First-principles data

formula & space group & system & theory & remark & result \\
\hline
Ni$_2$Cu intermetallic & No. 139 & (001)-plane biaxial strain: +2% & PBEsol & - & electronic DOS in a window of about ±0.2 eV centered on the Fermi energy 1.433 states/eV per atom; ⟨v$_F$⟩ 2.211 10⁵ m/s; spin polarization ratio near the Fermi energy -71.02 %; largest local spin magnetic moment μ$_{spin}$ 0.458 Bohr magnetons; E(ε) − E(0) 4.929 meV atom⁻¹; average in-plane stress (σ$_{xx}$ + σ$_{yy}$)/2 (tensile > 0) 3.552 GPa \\
ordered Cd$_{0.5}$Hg$_{0.5}$O & No. 123 & ε$_{biax}$ = +3% in the (001) plane, all other strains zero & PBE & - & electronic DOS in a window of about ±0.2 eV centered on the Fermi energy 0.165 states/eV per atom; ⟨v$_F$⟩ 3.436 10⁵ m/s; average in-plane stress (σ$_{xx}$ + σ$_{yy}$)/2 (tensile > 0) 6.044 GPa \\
RuFeZn$_2$ intermetallic & No. 123 & external pressure of 6 GPa & PW91 & - & electronic DOS in a window of about ±0.2 eV centered on the Fermi energy 0.698 states/eV per atom; ⟨v$_F$⟩ 3.813 10⁵ m/s; spin polarization ratio near the Fermi energy -50.89 %; largest local spin magnetic moment μ$_{spin}$ 2.571 Bohr magnetons \\
TaRe intermetallic & No. 129 & - & PBEsol & - & electronic DOS in a window of about ±0.2 eV centered on the Fermi energy 0.669 states/eV per atom; ⟨v$_F$⟩ 3.660 10⁵ m/s \\
HfN & Fm-3m & on the lattice of TiN & PBEsol & - & electronic DOS in a window of about ±0.2 eV centered on the Fermi energy 0.253 states/eV per atom; ⟨v$_F$⟩ 12.54 10⁵ m/s \\
calcium phosphide (Ca$_2$P) & No. 166 & (0001)-plane biaxial strain: -1% & LDA & - & electronic DOS in a window of about ±0.2 eV centered on the Fermi energy 0.606 states/eV per atom; ⟨v$_F$⟩ 2.945 10⁵ m/s; E(ε) − E(0) 1.189 meV atom⁻¹; average in-plane stress (σ$_{xx}$ + σ$_{yy}$)/2 (tensile > 0) -0.763 GPa \\
zirconium platinum nickel silicide (ZrPt$_2$NiSi$_4$) & No. 6 & -2.4% strain applied along the [001] axis & r2SCAN & - & electronic DOS in a window of about ±0.2 eV centered on the Fermi energy 0.484 states/eV per atom \\
Mn$_2$Ir$_3$Ni$_3$ intermetallic & No. 99 & - & r2SCAN & - & electronic DOS in a window of about ±0.2 eV centered on the Fermi energy 0.707 states/eV per atom; spin polarization ratio near the Fermi energy 23.85 %; largest local spin magnetic moment μ$_{spin}$ 3.423 Bohr magnetons \\
titanium vanadium molybdenum nitride (TiVMoN$_3$) & No. 156 & external pressure of 1.5 GPa & PBE & - & electronic DOS in a window of about ±0.2 eV centered on the Fermi energy 0.531 states/eV per atom \\
TiTaAl6 & Cmmm & +3% biaxial strain in the (010) plane & r2SCAN & - & electronic DOS in a window of about ±0.2 eV centered on the Fermi energy 0.327 states/eV per atom; E(ε) − E(0) 25.45 meV atom⁻¹; average in-plane stress (σ$_{xx}$ + σ$_{yy}$)/2 (tensile > 0) 8.173 GPa \\
In$_2$KCP & No. 99 & - & LDA & doubtful: it relaxed to a cell whose proportions differ from the given one's by over 8% & electronic DOS in a window of about ±0.2 eV centered on the Fermi energy 0.253 states/eV per atom \\
IrCuAl$_6$ intermetallic & No. 187 & - & LDA & - & electronic DOS in a window of about ±0.2 eV centered on the Fermi energy 0.328 states/eV per atom \\
HfTi2NbN4 & P2/m & - & PW91 & - & electronic DOS in a window of about ±0.2 eV centered on the Fermi energy 0.435 states/eV per atom \\
TaOS & Pmn21 & - & PBEsol & - & electronic DOS in a window of about ±0.2 eV centered on the Fermi energy 0.520 states/eV per atom \\
cubic double perovskite OsCaBa$_2$O$_6$ & - & (111)-plane biaxial strain: +1% & revTPSS & not the ground state & electronic DOS in a window of about ±0.2 eV centered on the Fermi energy 0.457 states/eV per atom; spin polarization ratio near the Fermi energy 85.67 %; largest local spin magnetic moment μ$_{spin}$ 1.289 Bohr magnetons \\
indium arsenide (InAs) & No. 129 & - & optB88-vdW & doubtful & electronic DOS in a window of about ±0.2 eV centered on the Fermi energy 0.218 states/eV per atom; ⟨v$_F$⟩ 4.514 10⁵ m/s \\